Compound  Space group  System  Functional  Remark  Result
rhombohedral Li8PbO6  R-3, rhombohedral  +4.5% shear strain between [1-100] and [0001]  PBEsol  -  E(ε) − E(0) 3.470 meV/atom; shearing stress (τ) 2.680 GPa
tetragonal Cd2TeSe  P-4m2, tetragonal  -4.5% biaxial strain in the (001) plane, other dimensions held  CHGNet 0.3.0 (machine-learned potential)  -  E(ε) − E(0) 36.52 meV/atom; average in-plane stress (tensile positive) -4.382 GPa
trigonal Mo2S3Te  P3m1, trigonal  -1% uniaxial strain along [11-20]  rVV10  -  E(ε) − E(0) 1.090 meV/atom; uniaxial stress σ (positive in tension) -1.740 GPa
orthorhombic InAlSb2  Amm2, orthorhombic  +3% shear strain between [100] and [010]  r2SCAN  doubtful  E(ε) − E(0) 2.375 meV/atom
rhombohedral Co3NiGe4  R3, rhombohedral  +0.8% biaxial strain in the (0001) plane  PBEsol  -  E(ε) − E(0) 1.516 meV/atom; average in-plane stress (tensile positive) 2.453 GPa
bct Sn  I4/mmm, tetragonal  -3.6% uniaxial strain along [100]  MACE-MPA-0 (machine-learned potential)  -  E(ε) − E(0) -2.559 meV/atom; uniaxial stress σ (positive in tension) 0.660 GPa
Co2Ni2Al3  R-3m  -1.2% biaxial strain in the (0001) plane  PET-OMat-S (machine-learned potential)  -  E(ε) − E(0) 3.375 meV/atom; average in-plane stress (tensile positive) -3.701 GPa
rhombohedral InTe  R3m, rhombohedral  +2.4% biaxial strain in the (0001) plane  PET-OMAD-S+D3(BJ) (machine-learned potential)  -  E(ε) − E(0) 6.730 meV/atom; average in-plane stress (tensile positive) 1.364 GPa
trigonal Li3LaBi2  P-3m1, trigonal  +2% biaxial strain in the (0001) plane, other dimensions held  PBEsol  -  E(ε) − E(0) 5.121 meV/atom; average in-plane stress (tensile positive) 1.847 GPa
beta-Ga2O3  -  +2% uniaxial strain along [010]  PET-OMat-S+D3(BJ) (machine-learned potential)  -  E(ε) − E(0) 3.319 meV/atom; uniaxial stress σ (positive in tension) 4.804 GPa
orthorhombic Eu2MgO3  Immm, orthorhombic  -0.8% biaxial strain in the (010) plane  MACE-MPA-0 (machine-learned potential)  -  E(ε) − E(0) 1.285 meV/atom; average in-plane stress (tensile positive) -1.845 GPa
rhombohedral Ba2LaTaO6  R-3, rhombohedral  +1.5% biaxial strain in the (0001) plane  r2SCAN  -  E(ε) − E(0) 5.203 meV/atom; average in-plane stress (tensile positive) 3.374 GPa
trigonal Ga4N2PAs  P3m1, trigonal  +2.25% uniaxial strain along [0001], other dimensions held  MACE-MPA-0 (machine-learned potential)  -  E(ε) − E(0) 4.175 meV/atom; uniaxial stress σ (positive in tension) 3.456 GPa
monoclinic NiAg3In8  C2, monoclinic  +0.5% uniaxial strain along [001]  PBEsol  -  E(ε) − E(0) 0.039 meV/atom; uniaxial stress σ (positive in tension) 0.291 GPa
orthorhombic AlB7N8  Cmm2, orthorhombic  -3% uniaxial strain along [001], other dimensions held  PET-OMat-S+D3(BJ) (machine-learned potential)  -  E(ε) − E(0) 20.92 meV/atom; uniaxial stress σ (positive in tension) -24.58 GPa
monoclinic AlB3N4  Pm, monoclinic  +3.6% shear strain between [100] and [010]  PBEsol  -  E(ε) − E(0) 6.339 meV/atom; shearing stress (τ) 7.476 GPa